When the reaction Mo(CH2CHCHCH2)3* → Mo(CH2CHCHCH2)2(CH2CHCHCH)* + H* on Mo(110) precovered with 1.7 CH2CHCHCH2 per nm² (1.75 nm² cell) is calculated with harmonic transition-state theory on r2SCAN+rVV10//rev-vdW-DF2 (remark: the same calculation in rev-vdW-DF2 missed its lab check on clean surfaces' barriers; may be too fast, as any rise to the separated fragments isn't counted), the log₁₀ of the forward rate constant k_f (s⁻¹) at 200 °C is 12.2, the log₁₀ of the forward rate constant k_f (s⁻¹) at 300 °C is 12.4 and the log₁₀ of the forward rate constant k_f (s⁻¹) at 400 °C is 12.5.
We ran PBEsol on r2SCAN geometries on Sc diffusion via vacancies in Ag (space group Fm-3m, No. 225) (substituting for Ag, as a complex with a vacant Ag site) (remark: the same calculation in r2SCAN missed its lab check on differences between solutes) and found that its activation energy for diffusion including vacancy formation, thermal equilibrium vacancies is 1.74 eV and its diffusion activation energy at constant vacancy concentration is 0.75 eV.